Relaxed structures from a DFT study of a Ge dangling bond (backed by two Si and one Ge) near the interface of SiO2 on relaxed Si0.5Ge0.5(001)

They can include metastable forms and reference structures, such as a clean host or a free molecule. Learned potentials proposed many of the starting structures, and made any amorphous part.

A reaction's end (Ge47H6O73Si89), relaxed in r2SCAN:
215
Lattice="11.1006 0 0 0 11.1006 0 0.0499 0.6202 30.3851" pbc="T T T"
O 10.477 5.462 0.129
O 10.974 0.408 0.311
O 5.355 9.187 0.416
O 3.524 10.972 0.443
Ge 6.638 1.158 0.526
Ge 1.693 7.311 0.488
Si 4.692 4.781 0.709
Si 6.612 6.3 0.744
Si 0.968 1.512 0.846
Si 9.944 10.307 0.761
Si 9.517 4.425 0.93
Si 5.848 8.303 1.712
Si 2.713 0.33 1.83
Ge 5.631 2.931 1.919
Si 2.853 5.735 1.891
Ge 0.107 8.585 1.9
Si 8.243 0.159 2.033
Ge 10.954 3.032 2.166
Si 8.198 5.66 2.326
Ge 4.235 7.181 3.236
Ge 4.132 1.592 3.296
Si 1.456 4.385 3.325
Ge 9.74 7.19 3.341
Si 6.987 9.742 3.293
Si 1.532 9.898 3.295
Ge 9.582 1.552 3.485
Si 6.94 4.17 3.55
Ge 5.541 11.181 4.643
Ge 0.04 0.116 4.705
Si 2.79 2.992 4.716
Ge 0.035 5.73 4.722
Ge 5.514 5.677 4.741
Si 2.857 8.534 4.697
Si 8.375 8.526 4.764
Si 8.318 2.919 4.936
Ge 1.435 1.562 6.097
Si 4.117 4.335 6.147
Ge 1.465 7.132 6.099
Ge 6.998 7.078 6.106
Si 4.165 9.881 6.113
Si 9.73 9.881 6.139
Ge 6.928 1.458 6.165
Si 9.737 4.351 6.155
Ge 0.043 2.972 7.516
Ge 5.545 2.95 7.515
Si 2.769 5.696 7.516
Si 8.349 5.687 7.521
Ge 0.042 8.522 7.52
Ge 5.587 8.522 7.49
Si 2.795 11.239 7.492
Si 8.35 11.208 7.53
Ge 4.135 1.544 8.912
Ge 9.714 1.545 8.892
Si 1.432 4.332 8.912
Si 6.989 4.31 8.895
Ge 4.157 7.106 8.877
Ge 9.704 7.101 8.904
Si 1.45 9.886 8.909
Si 6.987 9.867 8.906
Si 2.794 2.976 10.288
Si 8.362 2.955 10.275
Ge 5.562 5.683 10.266
Ge 11.104 5.666 10.293
Si 2.808 8.507 10.285
Si 8.327 8.512 10.28
Ge 0.035 11.244 10.302
Ge 5.584 11.243 10.293
Si 9.688 9.868 11.643
Ge 1.452 1.586 11.701
Ge 7.01 1.573 11.693
Si 4.153 4.332 11.667
Si 9.7 4.299 11.685
Ge 1.439 7.068 11.667
Ge 6.965 7.101 11.672
Si 4.176 9.869 11.663
Si 8.32 5.666 13.027
Ge 11.072 8.474 12.995
Si 2.847 11.252 13.031
Ge 0.032 2.994 13.117
Ge 5.604 3.041 13.059
Si 2.777 5.637 13.082
Ge 5.543 8.5 13.087
Si 8.373 11.233 13.06
Si 1.393 9.875 14.274
Ge 4.259 1.571 14.422
Ge 9.706 6.997 14.418
Si 7.029 9.839 14.42
Ge 9.708 1.566 14.477
Si 6.946 4.446 14.505
Ge 4.08 7.078 14.47
Si 1.452 4.312 14.567
Si 2.627 8.509 15.728
Si 8.323 3.032 15.797
Si 8.382 8.457 15.78
Ge 0.082 11.205 15.78
Ge 5.715 11.237 15.817
Si 2.821 2.851 15.889
Ge 0.053 5.735 15.968
Ge 5.529 5.832 15.961
Ge 3.752 10.241 16.866
Si 2.012 0.832 16.98
Si 10.19 9.397 16.963
Si 0.838 7.749 17.097
Si 7.142 1.561 17.152
Si 4.233 4.241 17.218
Ge 9.817 4.148 17.325
Si 6.953 7.318 17.29
H 10.806 3.073 17.798
O 8.39 0.924 18.044
O 7.644 6.201 18.243
O 3.305 5.077 18.335
O 6.375 8.45 18.348
H 3.94 9.853 18.326
Si 5.492 2.619 18.405
O 9.786 9.826 18.509
O 1.836 0.726 18.643
O 1.065 7.643 18.747
O 4.35 1.514 18.832
Si 8.806 5.446 19.07
Si 8.908 11.005 19.187
O 0.89 5.152 19.458
Si 2.906 1.531 19.561
O 2.269 2.996 19.594
Si 2.384 4.575 19.572
O 9.85 6.576 19.61
O 6.122 3.157 19.799
Si 0.353 6.64 19.802
Si 6.543 9.119 19.817
O 7.564 10.367 19.832
O 9.838 0.676 20.284
O 8.105 4.764 20.373
O 5.094 9.641 20.358
Si 6.645 4.247 20.851
O 5.564 5.449 20.904
O 7.084 8.036 20.913
O 2.981 5.012 21
O 3.14 1.03 21.064
O 3.858 7.45 21.103
O 0.738 7.009 21.32
Si 4.171 5.931 21.549
Si 4.293 8.93 21.584
Si 10.375 11.379 21.769
O 9.927 9.837 21.936
O 2.985 9.742 22.049
O 0.872 11.437 22.056
Si 2.47 11.273 22.247
O 6.748 3.508 22.27
Si 6.835 8.03 22.519
O 5.386 8.735 22.79
O 9.634 1.202 22.859
Si 0.507 6.784 22.897
O 6.874 6.512 23.057
O 4.159 5.798 23.164
O 11.043 5.329 23.31
O 7.968 8.825 23.325
Si 9.554 9.072 23.303
O 10.454 7.766 23.397
O 3.005 0.655 23.694
O 1.899 7.047 23.688
Si 6.424 3.087 23.789
O 5.006 2.34 23.936
Si 9.113 1.912 24.21
O 7.506 1.984 24.241
O 9.676 3.401 24.206
Si 3.183 6.314 24.349
Si 10.07 4.904 24.536
Si 7.15 5.931 24.548
O 9.9 9.95 24.569
O 6.493 4.451 24.677
O 8.748 5.818 24.713
Si 3.949 1.433 24.758
O 2.736 5.057 25.245
O 3.93 7.396 25.286
O 9.573 1.175 25.567
O 3.015 2.463 25.575
O 6.521 6.985 25.616
H 1.401 8.326 25.619
O 4.665 11.543 25.838
O 10.87 4.982 25.933
Si 10.178 10.81 25.866
O 0.672 10.945 26.075
Si 3.127 3.896 26.292
Si 5.172 7.575 26.321
O 0.777 8.171 26.334
H 0.966 7.284 26.663
O 5.238 9.135 26.754
O 4.585 4.156 26.936
Si 4.485 10.535 27.113
O 9.494 10.128 27.165
O 2.9 10.283 27.309
O 2.136 3.915 27.544
Si 10.592 4.973 27.517
Si 1.457 10.961 27.487
O 4.934 6.676 27.647
O 9.092 5.492 27.84
O 1.535 1.402 27.932
O 10.821 3.477 28.131
Si 5.134 5.129 28.102
O 0.542 6.04 28.171
O 6.68 4.689 28.267
Si 1.227 2.901 28.393
O 5.012 11.143 28.539
Si 10.16 9.663 28.562
O 0.606 10.166 28.607
O 10.174 8.081 28.84
Si 7.954 5.364 28.98
Si 0.16 7.018 29.423
O 4.386 4.971 29.53
O 7.436 6.774 29.639
H 7.4 2.287 29.666
O 9.328 10.367 29.76
O 1.596 2.984 29.957
O 8.554 4.416 30.168
Si 5.041 11.264 30.18
H 2.772 8.918 30.328

A reaction's end (Ge47H6O73Si89), relaxed in r2SCAN:
215
Lattice="11.1006 0 0 0 11.1006 0 0.0499 0.6202 30.3851" pbc="T T T"
O 10.442 5.509 0.109
O 10.936 0.415 0.342
O 5.615 9.23 0.356
Ge 6.753 1.182 0.504
Ge 1.683 7.16 0.469
O 3.787 11.034 0.618
Si 4.707 4.76 0.742
Si 1.002 1.472 0.816
Si 6.62 6.29 0.76
Si 9.951 10.277 0.791
Si 9.527 4.433 0.917
Si 5.882 8.313 1.692
Si 2.783 0.355 1.865
Ge 5.683 2.913 1.918
Si 2.856 5.666 1.943
Ge 0.175 8.574 1.89
Si 8.266 0.14 2.065
Ge 10.998 3.029 2.124
Si 8.223 5.658 2.332
Ge 4.23 7.203 3.209
Ge 4.167 1.623 3.335
Ge 9.777 7.191 3.337
Si 6.992 9.734 3.314
Si 1.571 9.911 3.3
Si 1.461 4.351 3.369
Ge 9.618 1.561 3.47
Si 6.958 4.176 3.555
Ge 0.062 0.12 4.703
Ge 0.045 5.724 4.737
Ge 5.52 5.692 4.726
Si 2.872 8.536 4.707
Ge 5.555 11.179 4.663
Si 2.814 2.991 4.759
Si 8.401 8.524 4.767
Si 8.342 2.917 4.93
Ge 1.456 1.548 6.117
Ge 1.479 7.13 6.107
Ge 7.015 7.075 6.103
Si 4.179 9.877 6.129
Si 9.75 9.884 6.141
Ge 6.951 1.459 6.168
Si 9.748 4.345 6.167
Si 4.137 4.354 6.162
Ge 0.058 2.966 7.524
Ge 5.564 2.954 7.517
Si 2.782 5.703 7.532
Si 8.356 5.682 7.527
Ge 0.055 8.522 7.526
Ge 5.606 8.518 7.495
Si 2.809 11.229 7.512
Si 8.367 11.207 7.536
Ge 4.149 1.548 8.916
Ge 9.726 1.543 8.901
Si 1.443 4.331 8.92
Si 7 4.309 8.906
Ge 4.172 7.11 8.889
Ge 9.711 7.101 8.908
Si 1.459 9.881 8.924
Si 7 9.866 8.912
Si 2.804 2.975 10.296
Si 8.371 2.951 10.285
Ge 5.57 5.68 10.277
Ge 11.108 5.663 10.298
Si 2.818 8.505 10.297
Si 8.336 8.509 10.289
Ge 0.043 11.241 10.313
Ge 5.594 11.242 10.298
Ge 1.458 1.585 11.71
Ge 7.017 1.571 11.701
Si 4.159 4.331 11.678
Si 9.705 4.297 11.696
Ge 1.446 7.064 11.672
Ge 6.972 7.098 11.681
Si 4.183 9.872 11.672
Si 9.694 9.866 11.653
Si 8.32 5.66 13.041
Ge 11.079 8.469 13.001
Si 2.852 11.253 13.042
Ge 0.037 2.993 13.127
Ge 5.608 3.037 13.069
Si 2.777 5.634 13.091
Ge 5.547 8.497 13.092
Si 8.376 11.231 13.069
Si 1.396 9.873 14.28
Ge 4.26 1.573 14.434
Ge 9.713 6.991 14.422
Si 7.03 9.836 14.425
Ge 9.708 1.566 14.487
Si 6.943 4.438 14.522
Ge 4.077 7.08 14.474
Si 1.456 4.309 14.58
Si 2.626 8.508 15.737
Si 8.321 3.025 15.818
Si 8.384 8.449 15.776
Ge 0.081 11.202 15.785
Ge 5.71 11.23 15.82
Si 2.824 2.853 15.908
Ge 0.054 5.73 15.981
Ge 5.512 5.826 15.969
Ge 3.747 10.242 16.875
Si 2.007 0.832 16.987
Si 10.188 9.391 16.961
Si 0.836 7.747 17.105
Si 7.123 1.552 17.161
Ge 9.812 4.151 17.346
Si 4.214 4.253 17.256
Si 6.945 7.307 17.273
H 10.801 3.08 17.828
O 8.35 0.898 18.07
O 7.624 6.192 18.238
O 6.361 8.45 18.314
H 3.937 9.863 18.335
Si 5.487 2.627 18.422
O 3.263 5.067 18.373
O 9.78 9.815 18.507
O 1.824 0.724 18.649
O 4.321 1.549 18.849
O 1.055 7.655 18.757
Si 8.792 5.46 19.077
Si 8.892 10.977 19.197
O 0.857 5.187 19.532
Si 2.876 1.542 19.574
O 2.202 2.993 19.621
Si 2.339 4.574 19.614
O 9.822 6.612 19.602
O 6.175 3.113 19.81
Si 0.32 6.687 19.828
Si 6.527 9.078 19.8
O 7.57 10.307 19.859
O 9.832 0.655 20.283
O 5.081 9.605 20.343
O 8.096 4.789 20.389
Si 6.654 4.221 20.866
O 5.524 5.378 20.91
O 7.03 7.945 20.865
O 2.943 4.984 21.047
O 3.13 1.026 21.069
O 3.847 7.408 21.103
O 0.653 7.13 21.341
Si 4.151 5.892 21.575
Si 4.282 8.893 21.57
Si 10.379 11.376 21.767
O 2.986 9.72 22.035
O 9.897 9.849 21.968
O 0.876 11.402 22.054
Si 2.475 11.249 22.246
O 6.791 3.486 22.286
Si 6.799 7.934 22.472
O 9.677 1.237 22.846
O 5.383 8.693 22.769
Si 0.502 6.884 22.927
O 6.795 6.431 23.048
O 4.158 5.777 23.19
O 10.971 5.441 23.28
O 7.976 8.665 23.253
Si 9.508 9.092 23.33
O 10.579 7.935 23.575
O 3.021 0.627 23.692
O 1.924 7.044 23.664
Si 6.457 3.052 23.799
O 5.037 2.303 23.911
O 9.613 3.473 24.098
Si 9.15 1.953 24.188
O 7.539 1.948 24.264
Si 3.168 6.301 24.363
Si 10.021 4.956 24.495
Si 7.108 5.909 24.554
O 9.544 10.052 24.59
Si 3.978 1.41 24.741
O 6.511 4.406 24.709
O 8.712 5.878 24.706
O 2.704 5.03 25.23
O 3.907 7.371 25.318
O 9.711 1.292 25.558
O 3.052 2.441 25.562
O 6.481 6.958 25.628
Si 10.093 10.848 25.84
O 4.708 11.533 25.825
O 10.818 4.956 25.893
O 0.606 10.704 25.941
Si 3.102 3.878 26.279
Si 5.145 7.566 26.34
O 5.212 9.127 26.779
O 4.534 4.182 26.962
Si 4.482 10.548 27.108
O 9.409 10.22 27.172
O 2.881 10.33 27.239
Si 1.39 10.896 27.349
O 2.069 3.842 27.493
Si 10.547 4.98 27.476
O 1.276 1.347 27.744
O 4.907 6.696 27.692
O 9.046 5.503 27.806
O 10.752 3.495 28.126
Si 5.1 5.137 28.132
O 0.5 6.042 28.114
Si 1.13 2.837 28.314
O 6.644 4.69 28.291
O 0.574 10.025 28.437
Si 10.097 9.658 28.527
O 4.988 11.16 28.538
O 10.098 8.065 28.758
Si 7.934 5.374 28.972
Si 0.104 7.015 29.348
H 3.506 8.145 29.399
O 4.354 4.984 29.561
O 7.42 6.78 29.64
H 7.594 2.329 29.705
O 9.35 10.354 29.773
O 1.603 2.831 29.851
O 8.563 4.437 30.153
O 3.176 8.639 30.16
Si 5.183 11.289 30.173
H 2.201 10.454 30.251
H 1.541 10.778 30.324

A reaction's end (Ge47H6O73Si89), relaxed in r2SCAN:
215
Lattice="11.1006 0 0 0 11.1006 0 0.0499 0.6202 30.3851" pbc="T T T"
O 10.489 5.479 0.131
O 5.656 9.1 0.274
O 10.931 0.373 0.368
Ge 6.779 1.173 0.512
Ge 1.696 7.226 0.508
Si 4.724 4.749 0.739
Si 1.08 1.369 0.754
Si 6.655 6.251 0.78
Si 9.93 10.254 0.808
Si 9.573 4.381 0.906
O 3.998 10.849 0.913
Si 5.923 8.283 1.693
Si 2.825 0.335 1.934
Ge 5.675 2.895 1.929
Si 2.879 5.69 1.928
Ge 0.153 8.565 1.926
Si 8.276 0.141 2.09
Ge 11.07 2.961 2.068
Si 8.263 5.602 2.33
Ge 4.245 7.21 3.215
Si 1.466 4.352 3.335
Si 6.985 9.739 3.319
Si 1.553 9.914 3.33
Ge 4.17 1.637 3.386
Ge 9.763 7.171 3.352
Ge 9.651 1.571 3.463
Si 6.965 4.159 3.561
Ge 0.057 0.124 4.727
Ge 0.054 5.711 4.732
Ge 5.533 5.69 4.728
Si 2.873 8.533 4.714
Ge 5.559 11.181 4.684
Si 2.812 3.022 4.769
Si 8.394 8.521 4.77
Si 8.358 2.909 4.93
Ge 1.46 1.559 6.122
Ge 1.484 7.12 6.108
Ge 7.017 7.075 6.112
Si 4.179 9.876 6.139
Si 9.747 9.88 6.15
Ge 6.969 1.455 6.177
Si 9.755 4.343 6.17
Si 4.145 4.365 6.172
Ge 0.06 2.967 7.535
Ge 5.573 2.954 7.518
Si 2.788 5.707 7.544
Si 8.363 5.681 7.531
Ge 0.059 8.516 7.527
Ge 5.606 8.515 7.505
Si 2.812 11.235 7.517
Si 8.372 11.202 7.551
Ge 4.156 1.55 8.92
Ge 9.731 1.542 8.911
Si 1.446 4.332 8.928
Si 7.004 4.309 8.911
Ge 4.174 7.112 8.901
Ge 9.715 7.101 8.914
Si 1.46 9.882 8.925
Si 7.001 9.864 8.922
Si 2.809 2.975 10.301
Si 8.374 2.952 10.292
Ge 5.574 5.679 10.284
Ge 11.111 5.664 10.306
Si 2.82 8.51 10.304
Si 8.339 8.507 10.296
Ge 0.047 11.24 10.32
Ge 5.596 11.243 10.306
Ge 1.462 1.585 11.716
Ge 7.019 1.573 11.707
Si 4.161 4.331 11.684
Si 9.707 4.298 11.704
Ge 1.448 7.067 11.678
Ge 6.975 7.096 11.689
Si 4.184 9.875 11.68
Si 9.696 9.867 11.659
Ge 11.082 8.471 13.006
Ge 0.039 2.993 13.133
Ge 5.61 3.037 13.075
Si 2.778 5.635 13.096
Si 8.322 5.66 13.05
Ge 5.549 8.498 13.097
Si 8.378 11.233 13.075
Si 2.854 11.255 13.051
Si 1.396 9.876 14.287
Ge 4.262 1.575 14.443
Ge 9.717 6.994 14.427
Si 7.032 9.838 14.429
Ge 9.709 1.569 14.494
Si 6.942 4.436 14.53
Ge 4.076 7.082 14.477
Si 1.457 4.311 14.587
Si 2.626 8.51 15.742
Si 8.321 3.024 15.827
Si 8.39 8.453 15.778
Ge 0.083 11.206 15.792
Ge 5.712 11.23 15.826
Si 2.825 2.855 15.917
Ge 0.054 5.732 15.988
Ge 5.508 5.826 15.972
Ge 3.748 10.244 16.879
Si 2.009 0.833 16.997
Si 10.19 9.398 16.973
Si 0.836 7.75 17.11
Si 7.121 1.551 17.17
Si 4.209 4.258 17.267
Si 6.944 7.312 17.262
Ge 9.807 4.158 17.354
H 10.794 3.088 17.843
O 8.341 0.902 18.091
O 7.616 6.203 18.238
O 6.356 8.469 18.285
H 3.934 9.865 18.34
Si 5.486 2.632 18.427
O 3.249 5.063 18.382
O 9.79 9.83 18.518
O 1.827 0.72 18.66
O 1.056 7.657 18.761
O 4.316 1.561 18.858
Si 8.783 5.474 19.08
Si 8.893 10.982 19.216
O 0.842 5.192 19.542
Si 2.872 1.546 19.586
O 2.184 2.991 19.63
Si 2.321 4.572 19.623
O 9.814 6.627 19.6
O 6.191 3.107 19.81
Si 0.312 6.696 19.833
Si 6.52 9.074 19.781
O 7.577 10.29 19.87
O 9.825 0.667 20.305
O 5.077 9.605 20.327
O 8.087 4.805 20.393
O 7.002 7.908 20.819
Si 6.648 4.225 20.865
O 5.501 5.366 20.891
O 3.139 1.034 21.082
O 2.923 4.982 21.057
O 3.834 7.405 21.079
O 0.637 7.15 21.345
Si 4.137 5.892 21.565
Si 4.278 8.886 21.551
Si 10.389 11.394 21.786
O 2.987 9.717 22.023
O 9.909 9.868 21.983
O 0.889 11.413 22.063
O 6.785 3.498 22.288
Si 2.487 11.246 22.254
Si 6.789 7.896 22.428
O 5.384 8.671 22.742
O 9.707 1.259 22.878
Si 0.491 6.895 22.93
O 6.785 6.398 23.018
O 4.16 5.792 23.179
O 7.987 8.609 23.18
O 10.931 5.459 23.259
Si 9.495 9.085 23.32
O 10.599 7.966 23.598
O 3.045 0.597 23.706
O 1.915 7.022 23.663
Si 6.454 3.06 23.8
O 5.05 2.283 23.912
Si 9.163 1.958 24.224
O 9.67 3.466 24.194
O 7.553 1.976 24.263
Si 3.17 6.3 24.36
Si 10.023 4.983 24.51
Si 7.088 5.913 24.539
O 9.416 10.037 24.587
O 6.485 4.413 24.711
O 8.69 5.872 24.701
Si 3.997 1.394 24.753
O 2.738 5.015 25.222
O 3.89 7.379 25.317
O 9.666 1.254 25.593
O 3.058 2.426 25.555
O 6.467 6.99 25.587
Si 10.012 10.797 25.836
O 10.846 5.079 25.89
O 0.524 10.616 25.891
O 4.73 11.543 25.861
Si 3.118 3.862 26.275
Si 5.133 7.567 26.337
O 5.177 9.123 26.801
O 4.546 4.138 26.977
Si 4.445 10.544 27.125
O 9.332 10.155 27.169
O 2.831 10.356 27.153
Si 1.335 10.906 27.266
O 2.061 3.832 27.466
Si 10.571 5.051 27.473
O 1.126 1.366 27.589
O 4.935 6.66 27.663
O 9.068 5.566 27.806
O 10.737 3.549 28.09
Si 5.128 5.114 28.122
O 0.536 6.084 28.141
Si 1.088 2.83 28.25
O 6.679 4.68 28.273
O 0.509 10.025 28.375
Si 10.034 9.631 28.527
O 4.898 11.122 28.599
O 10.096 8.056 28.831
Si 7.958 5.377 28.965
Si 0.137 7.026 29.399
O 4.396 4.961 29.559
H 7.605 2.32 29.704
O 7.429 6.769 29.651
H 1.327 10.625 29.662
O 1.577 2.774 29.78
O 9.324 10.356 29.778
O 2.123 11.136 29.865
O 8.594 4.426 30.131
H 2.762 10.479 30.154
Si 5.254 11.225 30.218
H 2.882 8.719 30.335

A reaction's end (Ge47H6O73Si89), relaxed in r2SCAN:
215
Lattice="11.1006 0 0 0 11.1006 0 0.0499 0.6202 30.3851" pbc="T T T"
O 10.364 5.565 0.141
O 10.974 0.36 0.329
O 5.521 9.262 0.43
Ge 6.663 1.189 0.528
Ge 1.629 7.219 0.505
O 3.58 10.994 0.461
Si 4.682 4.785 0.715
Si 6.6 6.301 0.747
Si 0.973 1.476 0.818
Si 9.937 10.278 0.813
Si 9.493 4.443 0.934
Si 5.868 8.315 1.716
Si 2.731 0.325 1.828
Ge 5.63 2.939 1.926
Si 2.847 5.706 1.922
Ge 0.099 8.565 1.937
Si 8.234 0.161 2.05
Ge 10.97 3.035 2.121
Si 8.175 5.653 2.345
Ge 4.226 7.198 3.226
Ge 4.134 1.591 3.304
Si 1.447 4.366 3.343
Si 6.991 9.737 3.32
Si 1.538 9.897 3.299
Ge 9.725 7.177 3.367
Ge 9.592 1.567 3.469
Si 6.921 4.171 3.57
Ge 0.04 0.122 4.7
Si 2.789 2.981 4.731
Ge 0.027 5.717 4.736
Ge 5.496 5.687 4.746
Si 2.854 8.534 4.707
Ge 5.537 11.176 4.655
Si 8.373 8.523 4.79
Si 8.319 2.917 4.934
Ge 1.431 1.554 6.109
Ge 1.462 7.126 6.105
Ge 6.987 7.076 6.119
Si 4.161 9.878 6.126
Si 9.735 9.884 6.145
Ge 6.931 1.455 6.168
Si 4.111 4.336 6.156
Si 9.729 4.343 6.168
Ge 5.546 2.949 7.517
Ge 0.038 2.964 7.527
Si 2.762 5.693 7.528
Si 8.341 5.682 7.53
Ge 0.042 8.52 7.526
Ge 5.58 8.519 7.504
Si 2.791 11.234 7.505
Si 8.35 11.205 7.538
Ge 4.134 1.544 8.916
Ge 9.71 1.539 8.903
Si 1.425 4.327 8.922
Si 6.985 4.305 8.905
Ge 4.152 7.101 8.888
Ge 9.699 7.1 8.909
Si 1.447 9.88 8.921
Si 6.985 9.863 8.915
Si 8.358 2.949 10.286
Si 2.792 2.973 10.295
Ge 5.558 5.677 10.276
Ge 11.096 5.662 10.3
Si 2.805 8.502 10.297
Si 8.324 8.507 10.289
Ge 0.031 11.238 10.312
Ge 5.581 11.241 10.3
Ge 1.449 1.581 11.709
Ge 7.006 1.568 11.703
Si 4.149 4.327 11.677
Si 9.695 4.294 11.696
Ge 1.435 7.062 11.674
Ge 6.962 7.094 11.68
Si 4.173 9.867 11.672
Si 9.684 9.863 11.653
Si 8.312 5.658 13.039
Ge 11.07 8.468 13.002
Si 2.845 11.25 13.041
Ge 0.031 2.99 13.126
Ge 5.6 3.035 13.07
Si 2.772 5.632 13.09
Ge 5.54 8.494 13.092
Si 8.368 11.227 13.069
Si 1.391 9.871 14.279
Ge 4.256 1.568 14.435
Ge 9.706 6.988 14.421
Si 7.025 9.831 14.428
Ge 9.704 1.562 14.484
Si 6.938 4.436 14.521
Ge 4.074 7.075 14.475
Si 1.453 4.305 14.578
Si 2.625 8.507 15.734
Si 8.32 3.023 15.812
Si 8.382 8.445 15.78
Ge 0.08 11.202 15.784
Ge 5.71 11.227 15.825
Si 2.824 2.852 15.909
Ge 0.051 5.727 15.975
Ge 5.513 5.826 15.971
Ge 3.745 10.238 16.877
Si 2.006 0.832 16.987
Si 10.188 9.389 16.96
Si 0.835 7.742 17.097
Si 7.132 1.55 17.161
Ge 9.816 4.144 17.338
Si 4.222 4.249 17.256
Si 6.95 7.302 17.282
H 10.806 3.073 17.816
O 8.368 0.905 18.066
O 7.625 6.179 18.242
O 6.378 8.446 18.33
H 3.934 9.854 18.338
Si 5.495 2.621 18.423
O 3.274 5.066 18.372
O 9.788 9.815 18.507
O 1.824 0.729 18.65
O 1.057 7.646 18.747
O 4.327 1.539 18.834
Si 8.797 5.446 19.074
Si 8.907 10.984 19.196
O 0.868 5.177 19.529
Si 2.887 1.538 19.57
O 2.225 2.993 19.632
Si 2.355 4.574 19.616
O 9.828 6.597 19.598
O 6.172 3.096 19.821
Si 0.327 6.676 19.819
Si 6.548 9.086 19.81
O 7.58 10.324 19.857
O 9.849 0.654 20.285
O 8.109 4.762 20.384
O 5.101 9.608 20.353
Si 6.667 4.203 20.871
O 5.548 5.371 20.909
O 7.071 7.968 20.883
O 2.96 4.998 21.045
O 3.15 1.016 21.062
O 3.885 7.41 21.122
O 0.665 7.124 21.328
Si 4.179 5.888 21.579
Si 4.312 8.897 21.587
Si 10.397 11.379 21.769
O 9.906 9.858 21.984
O 3.012 9.72 22.05
O 0.895 11.396 22.05
Si 2.495 11.248 22.244
O 6.802 3.473 22.294
Si 6.836 7.953 22.489
O 9.705 1.247 22.849
O 5.418 8.709 22.783
Si 0.542 6.884 22.916
O 6.83 6.44 23.043
O 4.191 5.752 23.192
O 11.028 5.441 23.296
O 8.006 8.679 23.291
Si 9.545 9.093 23.35
O 1.977 7.057 23.62
O 10.614 7.93 23.562
O 3.033 0.643 23.687
Si 6.487 3.052 23.817
O 5.074 2.294 23.951
O 9.668 3.479 24.116
Si 9.194 1.963 24.196
O 7.584 1.962 24.283
Si 3.204 6.313 24.352
Si 10.067 4.968 24.506
Si 7.148 5.918 24.549
O 9.632 10.036 24.623
O 6.549 4.415 24.71
O 8.752 5.885 24.693
Si 3.975 1.424 24.751
O 2.715 5.068 25.244
O 3.958 7.387 25.286
O 3.038 2.474 25.536
O 9.772 1.295 25.555
O 6.53 6.975 25.617
O 10.845 4.987 25.915
Si 10.159 10.86 25.864
O 4.654 11.532 25.852
H 1.152 8.173 26.011
O 0.668 10.717 26.012
Si 3.109 3.899 26.275
Si 5.184 7.567 26.328
H 1.056 7.604 26.479
O 5.249 9.129 26.764
O 4.553 4.163 26.948
Si 4.5 10.526 27.127
O 9.485 10.264 27.212
O 2.907 10.271 27.347
Si 1.44 10.915 27.423
O 2.09 3.875 27.503
Si 10.552 4.958 27.495
O 4.946 6.675 27.656
O 1.397 1.375 27.765
O 9.051 5.482 27.817
O 10.763 3.453 28.095
Si 5.112 5.127 28.117
O 0.5 5.982 28.198
Si 1.163 2.859 28.323
O 6.651 4.667 28.294
O 5.024 11.146 28.544
Si 10.149 9.684 28.568
O 0.628 10.117 28.578
O 10.166 8.083 28.705
Si 7.933 5.357 28.979
Si 0.096 7.01 29.382
H 2.69 9.298 29.434
O 4.355 4.976 29.54
O 7.423 6.769 29.64
H 7.464 2.317 29.692
O 9.341 10.316 29.807
O 1.58 2.873 29.875
O 8.556 4.418 30.163
O 3.014 8.821 30.206
Si 5.088 11.29 30.185
